DFT results

Compound; Space group; Case; Functional; Remark; Result
GaN (P63mc) with Sn on 2.08% of the Ga sites (9.2×10²⁰ cm⁻³); -; periodic array of neutral dopants, at the undoped r2SCAN lattice, no spin-orbit coupling; HSE06 on r2SCAN geometries; not checked against measurements; "band velocity renormalization v/v_undoped at the Fermi surface (corrected for Brillouin-zone folding) 0.97; unfolded spectral weight at the Fermi level 81 %; fraction of the band's weight on tin at the Fermi surface 7.3 %; host band weight on the substitution site before doping (at the Fermi surface) 0.7 %"
gaseous SiH2(tBu); -; name: (tert-butyl)dihydridosilicon; binary-encounter-Bethe (BEB) theory on Hartree-Fock orbitals with an ωB97M-V threshold; not checked against measurements; "total electron-impact ionization cross section Q_ion(50 eV) 14.1 Å²; total electron-impact ionization cross section Q_ion(70 eV) 14.8 Å²; total electron-impact ionization cross section Q_ion(100 eV) 14.2 Å²; total electron-impact ionization cross section Q_ion(200 eV) 11.0 Å²; total electron-impact ionization cross section Q_ion(500 eV) 6.29 Å²; total electron-impact ionization cross section Q_ion(1000 eV) 3.78 Å²"
the reaction Cu(iPr-amd)* → Cu(CH3CH(CH2)NC(CH3)NCH(CH3)CH3)* + H* on Al-terminated θ-CuAl2(001) precovered with 21.9 Cu per nm²; -; 1.83 nm² cell, iPr-amd: N,N'-diisopropylacetamidinate; harmonic transition-state theory on rev-vdW-DF2; "this method missed its lab check on clean surfaces' barriers; the surface itself rearranges; counts from the reactant's rearranged layer; the top may be too high, as its layer is in a higher form than the reactant's; the layer is metastable; may be too fast, as any rise to the separated fragments isn't counted"; log10 of the reaction probability per gas-surface collision at 300 °C 0.0
first transition state in the aqueous cleavage of the Si-N bond of Si(NH2)3-NHSi(NH2)3 (a cluster model of silicon nitride) by water; -; "3 further explicit waters, in pure water, associative path; at this point: Si-O forms"; B3LYP-D4/C-PCM; -; "r(Si–N_leaving) 1.714 Å; imaginary-mode frequency ν_i (magnitude) 150 cm^-1; silicon–oxygen separation along the forming bond 2.470 Å; ∠(incoming group···central atom–leaving group) 80 degrees"
CHCC on Cu(111); -; -; optB88-vdW//rev-vdW-DF2; the same calculation in rev-vdW-DF2 missed its lab check; formation energy referenced to gas-phase CH4 and H2 6.00 eV
amorphous WN with one W atom replaced by Be; -; unweighted average over sites; r²SCAN; "not checked against measurements; a learned potential made the glass; some hops differ from the host atom's; only 2 sites gave a value; sites were chosen for an easy hop of the host's atom"; binding energy to a neighboring W vacancy (positive = attractive) 0.31 eV
gaseous IrMe⁻; -; anion of: methyliridium; ωB97M-V//ωB97X-D3(BJ); -; ground-state multiplicity 2
the reaction BHCl2* → BCl2* + H* on Ir(111); -; -; r2SCAN+rVV10//rev-vdW-DF2; not checked against measurements; reaction energy E_rxn, non-interacting separate adsorbates -0.72 eV
gas-phase reaction BCl3 + NH3 → BCl2(NH2) + HCl; -; -; ωB97M-V//PBE0-D3(BJ); not checked against measurements; "reaction enthalpy at 298 K -54.5 kJ mol⁻¹; reaction Gibbs free energy at 298 K and 1 bar -54 kJ mol⁻¹; reaction Gibbs free energy at 500 K and 1 bar -54 kJ mol⁻¹; reaction Gibbs free energy at 700 K and 1 bar -55 kJ mol⁻¹"
clean (110)-oriented RuAl surface; -; "surface Ru atom (bonded to H, 6 Al and 4 Ru; level with the adsorbate-free surface's top heavy atom; one of 2 alike) beside reacted HBr (split into Br (on Al and Ru) and H (on Ru)), at a coverage of 1.00/nm²"; RPBE ΔSCF on r2SCAN+rVV10 geometries; "its lab check passed, but had no case like this; its calibration, in a metal, may not carry over; other products may be lower"; Ru 3d5/2 core-level binding energy (CLBE, Fermi-level reference, aligned to one measured peak) 278.65 eV
Ir(C2H4)F5 adsorbed on Al/Ir-terminated IrAl(110); -; -; optB88-vdW//rev-vdW-DF2; "the same calculation in rev-vdW-DF2 missed its lab check; some starts fell apart, so it may be short-lived"; formation energy (reference phases: Ir(s), CH4(g), HF(g), H2(g)) 1.80 eV
AsIn; F-43m, cubic; N replacing As at the coherent twin interface with (111) twin plane, rotation twin, q = 0; PBEsol on r2SCAN geometries; not checked against measurements; ΔE_seg (site adjacent to the fault plane, nearest position, negative = segregation favored) -0.011 eV
uncovered (0001) face of ruthenium; -; "C atom (in C10H9Ru; bonded to H and 2 C, and to 2 Ru of the surface; one of 2 alike) of reacted RuCp2 (split into C10H9Ru (on Ru) and H (on Ru)), at a coverage of 0.99/nm²"; r2SCAN+rVV10; other products may be lower; "interatomic distance between bonded C and H atoms 1.16 Å; C-C bond length (min) 1.47 Å; C-C bond length (max) 1.48 Å; length of the shortest bond from carbon to surface ruthenium 2.16 Å; length of the longest bond from carbon to surface ruthenium 2.29 Å; z coordinate relative to the highest non-hydrogen atom of the slab without adsorbate 1.9 Å"
V_O defect in the interface region of a-Al2O3 on a-InGa3Zn2O8; -; at a depth of 3.9 Å in amorphous InGa3Zn2O8 from interface 2, with 2 Ga and 1 Zn nearest neighbors; HISS; "one site in one model; one charge is only metastable; the glass itself may hold the carrier; a lower structure may be missing; the same calculation in HSE06 missed its lab check"; thermodynamic transition level ε(+2/+1) relative to the valence band maximum of amorphous InGa3Zn2O8 4.00 eV
Ti_4/WC(0001)-W (clean surface, W-terminated); -; most stable structure that is 3D or stands on the surface; r2SCAN+rVV10; the program warned about an electronic state; "minimum intra-cluster Ti-Ti bond length 2.73 Å; nearest-neighbour distance to surface W 2.72 Å; Bader charge transfer from the cluster to the support (positive when the cluster loses electrons) 1.97 e; total Hirshfeld spin moment of the cluster 5.3 μ_B; binding energy of the cluster to the surface, relative to the free cluster in the same frozen geometry (positive if bound) 10.84 eV"
reaction W((CH3)3CN)2(CH3NCH2)(N(CH3)2)* → W((CH3)3CN)2(N(CH3)2)* + CH3NCH2* on Si-terminated tetragonal WSi2(112); -; -; harmonic transition-state theory on r2SCAN+rVV10//rev-vdW-DF2; "the same calculation in rev-vdW-DF2 missed its lab check on barriers; the barrier may be too low, as DFT didn't follow the whole path"; "200 °C forward rate constant, log10(k/s⁻¹) 7.8; 300 °C forward rate constant, log10(k/s⁻¹) 8.8; 400 °C forward rate constant, log10(k/s⁻¹) 9.5"
the gas-phase dissociation tBuBr⁻ (in loosely held pieces) → CH3CBr(CH2)CH3⁻ (as loosely held pieces) + H; -; parent molecule: tert-butyl bromide; ωB97M-V//ωB97X-D3(BJ); not checked against measurements; reaction energy for dissociation at 0 K 1.51 eV
a-In–Ga–Zn–O with cation ratio In:Ga:Zn = 2:1:1; -; In atom (bonded to 6 O at 2.09 to 2.45 Å), pristine structure from quench run 4; LAK on r2SCAN geometries; "such values missed their lab check, which had only other elements; a learned potential made the glass"; indium-115 quadrupolar coupling C_Q -160 MHz
diamond cubic Si; -; C–C complex (C_Si–C_i), charge -1, spin 1/2, about C2v symmetry, nucleus: Si with 1 C at 1.85 Å and 3 Si at 2.34 to 2.43 Å, 2.77 Å from the atom with the most spin, mean of 2 alike; HSE; -; "N↑ − N↓ in the atom's Voronoi cell 0.040 electrons; s contribution to the site's PAW-sphere spin magnetisation 0.014 electrons; spin-up minus spin-down p occupation in the atom's PAW sphere 0.016 electrons; d-projected spin magnetization within the atom's PAW sphere 0.002 electrons"
a-HfO2 (6.7 OH/nm²); -; "reaction O-[C6H11]* + Hf(NMe2)4 → O-Hf(NMe2)3* + [C6H11]NMe2 (Hf(NMe2)4 = tetrakis(dimethylamido)hafnium) at a full inhibitor layer of 3-hexyne (bound by hexyne + H* → C6H11*; 2.5 per nm²), less one molecule per cell,, 1.19 nm² supercell"; ωB97M-V//r2SCAN+rVV10; "not checked against measurements; one patch of a glass that a learned potential made; the separated products may be too high"; ΔE, separated reactants → separated products -1.07 eV
two-atom system of uncharged Kr and Au in free space; -; lowest-energy state found, with respect to the isolated atoms; scalar-relativistic MP2; not checked against measurements; "interatomic potential energy U(r) at r = 1.1 Å 151.6 eV; interatomic potential energy U(r) at r = 1.2 Å 97.22 eV; interatomic potential energy U(r) at r = 1.3 Å 63.05 eV; interatomic potential energy U(r) at r = 1.4 Å 41.13 eV; interatomic potential energy U(r) at r = 1.5 Å 26.85 eV; interatomic potential energy U(r) at r = 1.6 Å 17.48 eV"
SiO2 in the amorphous state; -; reaction Si-O + HCl → Si-Cl + H-O of one molecule with one Si-O bond, single typical site: bond length 1.61 Å, Si under attack with 4 O neighbors, departing O with 2 Si neighbors and a bond angle of 158°; PBE0-D3(BJ) on r2SCAN+rVV10 geometries; a learned potential made the glass; "calculated band gap E_g at Γ of the pristine host (no molecule present) 8.24 eV; calculated E_g (supercell, Γ, pre-reaction complex) 7.90 eV; calculated Γ-point band gap of the cell at the transition state 7.33 eV; calculated E_g (supercell, Γ, product state) 7.99 eV"
reaction [La(H2O)9]³⁺ + NO3⁻ ⇌ [La(NO3)(H2O)7]²⁺ + 2 H2O in aqueous solution; -; ligand, in any protonation state: nitrate; ωB97M-V/SMD//B3LYP-D4 with no outer waters; "this method missed its lab check; the method's mean absolute error on like measurements is 8.1 log units"; "log stability constant (log₁₀ K) at 25 °C 0.7; standard molar Gibbs energy of reaction at 25 °C -4.2 kJ mol⁻¹"
Hf(NMe2)4/W(110); -; 0.88 intact molecules per nm²; vdW-DF2; "the same calculation in r2SCAN+rVV10 missed its lab check; at best metastable, as a reacted form is lower in r2SCAN+rVV10"; E_slab+ads − E_slab − E_ads,free -1.83 eV
ZrO2 (polar orthorhombic Pca2₁) doped with Co on 3.12% of the cation sublattice and charge-balanced by vacancies on 1.56% of O sites; -; fully relaxed (zero stress), one Zr31CoO63 SQS realization, single ferroelectric domain, Voigt axes 1 ∥ long lattice vector and 3 ∥ P counted from fluorite; DFT-LDA; "not checked against measurements; the gap is narrow, which makes responses unsure"; "elastic stiffness coefficient c11 (Voigt notation) 370 GPa; elastic stiffness coefficient c22 (Voigt notation) 372 GPa; elastic stiffness coefficient c33 (Voigt notation) 366 GPa; elastic stiffness coefficient c23 (Voigt notation) 126 GPa; elastic stiffness coefficient c13 (Voigt notation) 121 GPa; elastic stiffness coefficient c12 (Voigt notation) 150 GPa"
the gas-phase ion-pair formation e⁻ + InMe(O2CH) → InMe⁺ + O2CH⁻ + e⁻; -; -; B2GP-PLYP-D3(BJ)//ωB97X-D3(BJ); not checked against measurements; 0 K thermochemical limit for the reaction 6.81 eV
β-N4Si3; -; vacancy–O complex (V_Si–O_i), charge -3, spin 1/2, about Cs symmetry, nucleus: N with 2 Si at 1.61 to 1.62 Å, 2.71 Å from the atom with the most spin, mean of 2 alike; HSE; -; "isotropic hyperfine parameter A_iso of ¹⁴N 1.92 MHz; nitrogen-14 anisotropic hyperfine parameter (A∥ − a)/2 0.94 MHz; C_Q(¹⁴N) 1.05 MHz; electric field gradient asymmetry parameter 0.49; N↑ − N↓ in the atom's Voronoi cell 0.014 electrons; s contribution to the site's PAW-sphere spin magnetisation 0.001 electrons"
gaseous Mo(CF3)Cl5; -; name: pentachloro(trifluoromethyl)molybdenum; ωB97M-V//ωB97X-D3(BJ); -; "ΔE_relax (cation, neutral geometry → rearranged cation geometry) -3.48 eV; change in anion energy upon geometry optimization from the neutral structure -0.30 eV"
SiF2 adsorbed on Co/Si-terminated CoSi(100); -; -; RPBE//rev-vdW-DF2; the same calculation in rev-vdW-DF2 missed its lab check; "chemisorption or physisorption energy (negative if bound) -1.72 eV; ΔE_f (vs. HF(g), SiH4(g), H2(g)) -2.60 eV"
unsupported MgO(100) film (NaCl structure, Fm-3m, 8 cation layers); -; 2×2 cell, with 1 × (3 O replaced by 2 N) on each face per 35 Å² cell; r2SCAN+rVV10; not checked against measurements; "⟨M–N⟩ bond length of 5-coordinated surface N atoms 2.12 Å; mean net Bader charge of surface N coordinated to 5 metal atoms -2.33 e; ⟨M–O⟩ bond length of 5-coordinated surface O atoms 1.96 Å; mean net Bader charge of surface O coordinated to 5 metal atoms -1.67 e"
HCl adsorbed on GaAs(100)-(2×2), ending in As-S pairs; -; 0.78 intact molecules per nm²; ωB97M-V//r2SCAN+rVV10; not checked against measurements; E_slab+ads − E_slab − E_ads,free -0.35 eV
Ca-Hf co-doped wurtzite GaN with 16.7% Ca and 16.7% Hf on the cation sites; -; (0001) film, -2% epitaxial strain, one Ga32Ca8Hf8N48 SQS supercell, single-domain state; r²SCAN; not checked against measurements; "elastic stiffness coefficient c11 (Voigt notation) 258 GPa; elastic stiffness coefficient c12 (Voigt notation) 132 GPa; elastic stiffness coefficient c13 (Voigt notation) 115 GPa; elastic stiffness coefficient c33 (Voigt notation) 260 GPa; elastic stiffness coefficient c44 (Voigt notation) 57 GPa"